Calculated properties

DFT-r2SCAN predicts that Sr2PbB3P3O15 in C2 (+2% uniaxial strain along [100]) has an average volume per atom of 11.8 A^3/atom.
MACE-MPA-0 (machine-learned potential) predicts that tetragonal Ag₂NiSiTe₄ in I4̄2m, tetragonal has an E_form of -0.08 eV atom⁻¹.
HSE06+D3 predicts that triclinic C₂ClNO in P1̄, triclinic has an effective mass of electrons of 4.32 m0.
DFT-HSE06 predicts that monoclinic Al₃GaSe₆ in Cm, monoclinic (+3% isotropic strain within the (001) plane) has an average volume per atom of 29.3 A^3/atom.
DFT-PBEsol predicts that tetragonal Gd₂PtAl₄Si₂ in I4/mmm, tetragonal has an average volume per atom of 18.7 A^3/atom.
MACE-MPA-0 (machine-learned potential) predicts that monoclinic Zr₂TiMoSi₄ in Pm, monoclinic has a B0 of 155 GPa.
DFT-r2SCAN gives hexagonal Cu₂Co₃In₃ in P6̄2m, hexagonal a DOS within ~0.2 eV of EF of 0.420 states/eV per atom, a degree of spin polarisation around EF of -3.73 % and a maximum site-projected spin moment of 1.665 Bohr magnetons.
PBEsol+DMFT predicts that trigonal HfNbSnS₆ in P312, trigonal has a largest local d moment surviving at long times in the paramagnet of 0.133 Bohr magnetons, a largest instantaneous d-electron local moment of 1.653 Bohr magnetons and a mass enhancement m*/m of 1.091.
PET-MAD-S 1.6 (machine-learned potential) gives kesterite Cu₂ZnSiS₄ an E_form of -0.71 eV atom⁻¹.
DFT-r2SCAN predicts that tetragonal LaFeCN in P4/nmm, tetragonal has a DOS within ~0.2 eV of EF of 0.381 states/eV per atom.
SevenNet-l3i5 (machine-learned potential) gives tetragonal LaIr₂Al₂ in I4/mmm, tetragonal a lowest zone-center optical phonon frequency (negative if imaginary) of 51.42 cm⁻¹.
DFT-PBEsol predicts that Mg2ScTiIr2Zn2 in P-4m2 (on the lattice of Mg2TiVIr2Zn2) has a B0 of 174 GPa.
r2SCAN+SOC gives orthorhombic U₂O₂Cl₅ in Cmmm, orthorhombic a maximum site-projected spin moment of 1.450 Bohr magnetons and a maximum absolute m_orb over all atomic sites of 0.773 Bohr magnetons.
rev-vdW-DF2 predicts that triclinic TlHO in P1̄, triclinic has a DOS within ~0.2 eV of EF of 0.497 states/eV per atom, an isotropic shear modulus μ (Hill approximation) of 7.73 GPa, a Young's modulus (Voigt–Reuss–Hill average) of 20.45 GPa and a ν_VRH of 0.323.
vdW-DF3-opt2 predicts that rhombohedral SnGe₃C₆ in R3m, rhombohedral has a DOS within ~0.2 eV of EF of 0.166 states/eV per atom.
DFT-HSE06 gives hexagonal VPdGa in P6₃/mmc, hexagonal (remark: not the ground state; doubtful) an average volume per atom of 14.1 A^3/atom.
DFT-HSE06 predicts that hexagonal ZrTe in P6₃mc, hexagonal has an E_form of -0.48 eV atom⁻¹.
DFT-r2SCAN gives tetragonal VW₄Ge₃ in I4/mcm, tetragonal (+0.75% isotropic strain within the (001) plane) a unit-cell parameter a of 9.899 Å, a unit-cell parameter c of 4.862 Å, a ρ of 14.00 g/cm^3, a mean NN distance of 2.559 Å, a minimum first-shell coordination distance d_min of V of 2.431 Å and a maximum first-shell V–neighbour separation r_max of 2.582 Å.
DFT-HSE06 predicts that AlPb2NbO6 in Amm2 (on the lattice of ScPb2NbO6) has a calculated E_gap of 3.51 eV.
PBEsol+DMFT predicts that orthorhombic Sc₃Hf₂TaCo₆ in Cmmm, orthorhombic (same cell size and shape as Sc₃Hf₂TaIr₆) has a calculated E_gap of 0.00 eV.
DFT-PBEsol predicts that Pu3Al in P4mm (+3.6% biaxial strain in the (001) plane) has an average volume per atom of 19.7 A^3/atom.
DFT-HSE06 predicts that monoclinic InCoI₃ in C2/m, monoclinic has a total magnetic moment per atom of 0.60 μB per atom.
DFT-PBEsol gives Hf2MgC in Cmcm (on the lattice of Hf2ZnC) a DOS within ~0.2 eV of EF of 0.525 states/eV per atom.
DFT-PBEsol gives BaScSiF in P4/nmm an isotropic shear modulus μ (Hill approximation) of 23.71 GPa, a Young's modulus (Voigt–Reuss–Hill average) of 60.36 GPa, an elastic tensor component C11 of 91.59 GPa, an elastic tensor component C12 of 24.06 GPa, an elastic tensor component C13 of 32.65 GPa and an elastic tensor component C33 of 49.87 GPa.
r2SCAN+D3(BJ) gives monoclinic AuAgBr₅ in C2/m, monoclinic a minimum first-shell coordination distance d_min of Au of 2.441 Å and a maximum first-shell Au–neighbour separation r_max of 2.450 Å.
EAM (force field) gives orthorhombic MoCo₅Pt₆ in Immm, orthorhombic a B0 of 235 GPa.
HSE06+D3 gives orthorhombic SeO₂ in Pmc2₁, orthorhombic a unit-cell parameter a of 5.071 Å, a length of lattice vector b of 4.503 Å, a unit-cell parameter c of 7.806 Å, a ρ of 4.135 g/cm^3, a mean NN distance of 1.676 Å and a minimum first-shell coordination distance d_min of O of 1.617 Å. Measurements on SeO2 (selenolite, tetragonal, P42/mbc) find a density of 4.161 g/cm³ (299 K, X-ray diffraction).
DFT-HSE06 predicts that cubic SrSiCl₆ in Fm3̄m, cubic has a calculated Eg^dir of 4.084 eV.
PET-OMAD-S (machine-learned potential) predicts that Cu2CdSnSe3Te in Aem2 has a B0 of 56 GPa.
DFT-PBEsol predicts that monoclinic AgCu₄NiSn₂ in Pm, monoclinic has an E_form of -0.02 eV atom⁻¹.
DFT-PBEsol predicts that orthorhombic VMnCoCu in Pmmm, orthorhombic (remark: doubtful) has an E_form of -0.04 eV atom⁻¹.
DFT-PBEsol gives tetragonal RuPtCoAl₃ in P4mm, tetragonal (-1.5% isotropic strain within the (001) plane) a total magnetic moment per atom of 0.03 μB per atom.